DFT results

Al on Hf's site next to Ti on Hf's site in monoclinic HfO2 (space group P21/c) (charge 0, spin 1/2, about C1 symmetry, nucleus: Hf with 7 O at 2.04 to 2.26 Å, 3.65 Å from the atom with the most spin) was studied in PBEsol on HSE06 geometries (remark: a lower, rearranged state exists; the isotropic part lacks core polarization), where its isotropic component of the ¹⁷⁷Hf hyperfine tensor equals -2.90 MHz and its dipolar ¹⁷⁷Hf hyperfine coupling constant T (A∥ = a_iso + 2T) equals -0.04 MHz.